Simulation summary

Task: estimate the DSH result for YTeF in P6$_{3}$mc.
Answer: calculated minimum direct band gap 2.713 eV

Task: estimate the G0W0+BSE result for indium gallium fluoride (In$_{2}$GaF$_{5}$) in I4mm (uniaxial strain ε = -1% along [110]).
Answer: refractive index at 589 nm including excitonic effects 1.903

Q: What does r2SCAN+D3(BJ) give for LuBrI$_{2}$ in P2$_{1}$/m?
A: The cell length a is 8.205 Å, the lattice parameter b is 3.916 Å, the cell length c is 9.812 Å, the density is 5.734 g/cm^3, the average distance from each atom to its closest neighbor is 2.935 Å and the angle β between the conventional lattice vectors a and c is 110.8 degrees.

Q: What does HSE06 give for intermetallic LaPd$_{2}$Al in R$\bar{3}$m?
A: The bulk modulus B$_{0}$ is 88 GPa.

Q: What does rVV10 give for SrPbO2 in Pmc21?
A: The m$_{e}$* is 0.26 mₑ.

Q: What does HSE06 give for Tl4InBr3I2 in C2/m?
A: The ΔE$_{f}$ is -0.8 eV/atom.

Q: What does r²SCAN give for indium hafnium oxide (In$_{4}$HfO$_{8}$) in C2/m?
A: The volume is 15 Å^3/atom.

Q: What does AM05 give for Mn6InGaC2 in Fm-3m?
A: The magnetic moment is 1.6 μ_B/atom.